Calculations on Re_4 cluster on the clean GaAs(110) surface (most stable structure located, not reacted with the substrate) with r2SCAN+rVV10 (remark: this method missed its lab check; may include a change of the surface itself; rests on an intact structure that is metastable against reacting with the surface; the flat form isn't level) yield a binding energy per atom against isolated adatoms (positive if bound) of 1.35 eV, an energy per atom relative to the bulk metal of 2.78 eV, a binding energy per atom against free atoms (positive if bound) of 5.18 eV and an energy to split into adsorbed clusters of 2 and 2 atoms of 2.72 eV. With DFT-PBEsol, we obtain for a 5-atom Nb cluster on TiN(111), with a full layer of O in the places of the next N (lowest form found, unreacted with the surface) (remark: the same calculation in r2SCAN+rVV10 missed its lab check; a larger cell may hold a lower, longer shape; an idealized termination) a binding energy per atom against isolated adatoms (positive if bound) of -0.28 eV and an energy per atom relative to the bulk metal of 1.88 eV. With HSE06+D3(BJ)//r2SCAN+rVV10, we obtain for a 6-atom zinc cluster on the bare (0001) face of β-Si$_3$N$_4$ (most stable structure located, not reacted with the substrate) (remark: the same calculation in r2SCAN+rVV10 missed its lab check; the intact adatom is only metastable; the surface is metastable, as it has a lower form; the flat form isn't level) a binding energy per atom against isolated adatoms (positive if bound) of 0.18 eV. With r2SCAN+rVV10, we obtain for the Ru_6 cluster on α-cristobalite SiO$_2$(101) (2.4 OSiMe3/nm², 2.4 OH/nm²) (most stable structure located, not reacted with the substrate) (remark: this method missed its lab check; may include a change of the surface itself; an atom lies within the surface; rests on an intact structure that is metastable against reacting with the surface) a binding energy per atom against isolated adatoms (positive if bound) of 2.69 eV, an energy to detach one atom as an isolated adatom of 3.89 eV, an energy to split into adsorbed clusters of 4 and 2 atoms of 4.97 eV and an energy to split into adsorbed clusters of 3 and 3 atoms of 4.80 eV.